Computed values

* MnSb4S7 (space group C2/m): r²SCAN+rVV10 K0 34 GPa
* Sr6Ca2MnFe7O24 (space group Cmm2): r²SCAN+U dNN(Fe–O) 1.88 Å, dNN(Mn–O) 1.90 Å, dNN(Ca–O) 2.65 Å, dNN(Sr–O) 2.69 Å
* Y4ZrCo5 (space group P4/mmm): r2SCAN volume 19 Å3/atom
* BaPd6Ag6 (space group Immm): r2SCAN real permittivity ε′ at 633 nm -5.4, optical dielectric constant (imaginary part, 633 nm) 14
* Sr3LaRh8 (space group R3m): r2SCAN modulus of elasticity in shear 41.7 GPa, modulus of elasticity 113 GPa, Poisson's ratio σ 0.35, density 8.97 g/cm3, bulk modulus −V(∂P/∂V) 125 GPa, AU 0.11
* Sb4Se3 (space group R-3m): HSE06 calculated energy gap including spin-orbit interaction 0.00 eV
* La2FeCo3Si4 (space group P-4m2): r2SCAN DOS at EF 0.55 per eV per atom
* Ag3PTe4 (space group Pmn21): r²SCAN+rVV10 Te 5p orbital occupancy per atom 4.4, occupied Te 5p band center relative to the valence band maximum -3.03 eV
* CsBiGeO4 (space group P21/m): r²SCAN shifted to the HSE06 gap direct absorption onset at α = 1 μm⁻¹ 4.75 eV, calculated absorption onset relative to the band gap 0.04 eV, direct absorption onset at α = 10 μm⁻¹ 5.07 eV, direct absorption coefficient at 589 nm 0.00 per μm, photovoltaic efficiency limit of a 0.5 μm film from direct optical transitions 0.0 %
* TiPdAgAl (space group F-43m): r2SCAN imaginary part of the interband dielectric function at 0.5 eV 23, imaginary part of the interband dielectric function at 0.75 eV 38, imaginary part of the interband dielectric function at 1 eV 43, imaginary part of the interband dielectric function at 1.25 eV 27, imaginary part of the interband dielectric function at 1.5 eV 18, imaginary part of the interband dielectric function at 2 eV 14
* RbNi(SeO4)2 (space group R-3): r²SCAN+U shifted to the HSE06 gap calculated absorption onset relative to the band gap 0.09 eV, direct absorption onset at α = 10 μm⁻¹ 2.60 eV, direct absorption coefficient at 589 nm 0.00 per μm, photovoltaic efficiency limit of a 0.5 μm film from direct optical transitions 13.2 %
* Sr4SbTe2Br (space group I4/mmm): r²SCAN+rVV10 Te 5p orbital occupancy per atom 5.4, occupied Te 5p band center relative to the valence band maximum -2.16 eV, Br 4p orbital occupancy per atom 5.7, occupied Br 4p band center relative to the valence band maximum -4.64 eV
* Ca6ZnIn (space group I4/mmm): r2SCAN dNN(Ca–In) 3.25 Å, dNN(Ca–Zn) 3.25 Å, minimum Ca–Ca interatomic distance 3.60 Å
* Ba2RuIr3O12 (space group Cm), 193Ir Mössbauer spectrum: r2SCAN average Mössbauer isomer shift (IS) referenced to iridium metal 0.00 mm/s
* Tl2Ag3(PO4)3 (space group C2/c): r2SCAN modulus of elasticity in shear 26.0 GPa, modulus of elasticity 70.6 GPa, Poisson's ratio σ 0.36, density 6.57 g/cm3, bulk modulus −V(∂P/∂V) 80.3 GPa, AU 0.38
* SrMgAsH (space group P4/nmm): r2SCAN volume 21 Å3/atom